bare Cu(111) versus bare amorphous HfO2, initial uptake of HfCl4 after the inhibitor (dimethylamino)trimethylsilane (100 Pa; a layer with a one-molecule gap in each cell wherever it stays, which leaves bare HfO2 with none), precursor pressure of 10 Pa / transition-state theory on rev-vdW-DF2//r2SCAN+rVV10 (no better than guessing on published processes) (remark: this method missed its lab check on sticking probabilities; first steps on ideal surfaces, not a film's selectivity; one patch of a glass that a learned potential made; the limits are for a further step that takes 1 s or no time; this approach missed its lab check on selectivity; uptake on bare HfO2 may be too high) / lower limit of log10 of the uptake rate on Cu(111) over that on bare HfO2 (150 °C): -8.8 / lower limit of log10 of the uptake rate on Cu(111) over that on bare HfO2 (250 °C): -10.2 / lower limit of log10 of the uptake rate on Cu(111) over that on bare HfO2 (350 °C): -11.1 / upper limit of log10 of the uptake rate on Cu(111) over that on bare HfO2 (150 °C): 0.0 / upper limit of log10 of the uptake rate on Cu(111) over that on bare HfO2 (250 °C): 0.0 / upper limit of log10 of the uptake rate on Cu(111) over that on bare HfO2 (350 °C): -0.1